{"compound": "Rb6Tl3AsP2", "space_group": "C2, no. 5", "method": "MACE-MPA-0+D3(BJ) (machine-learned potential)", "formation energy per atom [eV/atom]": -0.22}
{"compound": "Cs2Cd2SnTe4 (cesium cadmium tin telluride)", "space_group": "C2/m, no. 12", "method": "r²SCAN+SOC", "remark": "doubtful: it includes the strain energy of another functional's geometry", "formation energy per atom [eV/atom]": -0.79}
{"compound": "TaNbP2", "space_group": "Pc", "method": "WC", "remark": "doubtful: it includes the strain energy of another functional's geometry", "formation energy per atom [eV/atom]": -1.05}
{"compound": "Cu-Zn-Al compound CuZn2Al", "space_group": "Pmmn, no. 59", "method": "DFT (LDA)", "remark": "doubtful: it includes the strain energy of another functional's geometry", "formation energy per atom [eV/atom]": -0.08}
{"compound": "Mg2CdZn2Te5 (magnesium cadmium zinc telluride)", "space_group": "I-4m2, no. 119", "method": "DFT (LDA)", "remark": "doubtful: it includes the strain energy of another functional's geometry", "formation energy per atom [eV/atom]": -0.53}
{"compound": "Fe-Co compound FeCo7", "space_group": "P-6m2, no. 187", "method": "PET-OMat-S (machine-learned potential)", "formation energy per atom [eV/atom]": 0.02}
{"compound": "Sr2ZrMnO6 (strontium zirconium manganese oxide)", "space_group": "Fm-3m, no. 225", "method": "DFT-r2SCAN", "remark": "not the ground state", "formation energy per atom [eV/atom]": -3.12}
{"compound": "CeTiGe", "space_group": "I4/mmm", "method": "PET-OMat-S (machine-learned potential)", "formation energy per atom [eV/atom]": -0.56}